First-principles data

Task: estimate the HSE06 (partly with r²SCAN force constants) + T-matrix and Boltzmann transport result for an interstitial zinc atom (Znᵢ) in zinc-blende GeSi (F4̄3m) (ordered model, charge q = 0) (remark: the same calculation in r2SCAN missed its lab check; from a small supercell, whose images affect the defect strongly; the real, disordered material conducts heat much less well).
Answer: κ_lat(300 K) at a defect concentration of 1×10¹⁷ cm⁻³ 132 W/(m K), κ_lat(300 K) at a defect concentration of 1×10¹⁸ cm⁻³ 127 W/(m K), phonon contribution to the thermal conductivity at 300 K with 1 × 10¹⁹ defects per cm³ 99.8 W/(m K), lattice thermal conductivity at 300 K for a defect concentration of 1 × 10²⁰ cm⁻³ 51.8 W/(m K) and 300 K lattice thermal conductivity at a defect density of 1E21 cm-3 20.1 W/(m K)

Q: What does PBEsol on HSE06 geometries give for selenium substituting for oxygen (Se(O)) in alpha-quartz SiO₂ (charge -1, spin 1/2, about C1 symmetry, nucleus: O with 2 Si at 1.60 to 1.69 Å, 1.69 Å from the atom with the most spin) (remark: this charge is never the stable one)?
A: The ¹⁷O A_iso is -99.9 MHz, the anisotropic ¹⁷O hyperfine coupling constant b (A∥ = a + 2b) is -15.9 MHz, the oxygen-17 quadrupole coupling constant (QCC) is -3.93 MHz and the Voronoi spin population of the atom is 0.113 electrons.

Q: What does transition-state theory on optB88-vdW//r²SCAN+rVV10 give for the reaction Ru(dmbd)(CO)3 → Ru(dmbd)(CO)2* + CO* (Ru(dmbd)(CO)3 = tricarbonyl(2,3-dimethylbutadiene)ruthenium) on Co(0001) (clean surface) (10 Pa gas pressure, 0.84 nm² cell) (remark: r2SCAN+rVV10 missed its lab check on sticking probabilities)?
A: The log10(net TOF / s⁻¹) at 150 °C, without competing reactions is 4.2, the log10(net TOF / s⁻¹) at 250 °C, without competing reactions is 4.1, the log10(net TOF / s⁻¹) at 350 °C, without competing reactions is 4.1 and the log10(net TOF / s⁻¹) at 450 °C, without competing reactions is 4.1.

Task: estimate the r²SCAN with half a core hole result for an O atom (of a hydroxyl; neighbours Ga at 1.92 Å (which has 4 O), In at 2.21 Å (6 O), Zn at 2.29 Å (5 O); H at 0.982 Å; 0.98 Å from the defect) at interstitial H (charge +1; as a hydroxyl; nearest metals Zn at 2.2 Å, Ga at 2.3 Å, In at 2.4 Å, In at 2.6 Å and Zn at 2.7 Å) in non-crystalline InGaZnO₄ (broadening = 1 eV, energy calibrated to expt. ZnO peak) (remark: not checked against measurements; a learned potential made the glass).
Answer: oxygen K-edge photoabsorption cross section at peak 1 of 2 1.10 Mb and X-ray absorption cross-section σ at the 2nd of 2 O K-edge peaks 1.35 Mb

Task: estimate the DFT-HSE06 result for an interstitial hydrogen atom paired with yttrium substituting for aluminum (Hᵢ–Y(Al)) in 2H-AlN (ground-state structure at each charge state q) (remark: not checked against measurements).
Answer: relaxation volume of the defect with charge -1, electron chemical potential at the VBM 16.2 Å^3, Ω_rel for q = -1 with EF at the conduction-band minimum 9.2 Å^3, biaxial strain coefficient of the formation energy ((001) plane, tensile strain positive) in charge state -1, Fermi energy at the valence-band maximum -434 meV/%, strain derivative of the defect formation energy for uniaxial stress along [100] (tensile strain positive), charge state -1, EF at the VBM, minimum over defect orientations -174 meV/% and upper limit over orientations of the formation energy vs. tensile strain slope, uniaxial stress along [100], charge -1, Fermi energy at the valence band edge -114 meV/%

Q: What does r²SCAN-D4//ωB97X-D3(BJ) give for gaseous Mo(allyl) (name: (allyl)molybdenum)?
A: The electronic energy difference (sextet minus quartet) is 0.25 eV.

Task: estimate the r²SCAN + Boltzmann transport with a constant mean free path result for B82-Zr₂Al (P6₃/mmc) (r2SCAN-optimized geometry) (remark: not checked against measurements).
Answer: orbital contribution to the transverse MR ratio (3-axis avg., B·λ = 100 T·nm) 0.94 %, orbital contribution to the transverse MR ratio (3-axis avg., B·λ = 1000 T·nm) 32 %, orbital Δρ∥/ρ0 averaged over three axes at Bℓ = 100 T·nm 0.29 % and orbital Δρ∥/ρ0 averaged over three axes at Bℓ = 1000 T·nm 8.6 %

Q: What does r²SCAN+rVV10//rev-vdW-DF2 give for solid Al(py)Br3 (molecular crystal, space group P21/c, 4 formula units per primitive cell) (remark: the same calculation in rev-vdW-DF2 missed its lab check on differences between like compounds)?
A: The sublimation energy at 0 K without ZPE is 117.2 kJ/mol and the sublimation enthalpy at 298 K, estimated as the static lattice energy magnitude minus 2RT is 112.2 kJ/mol.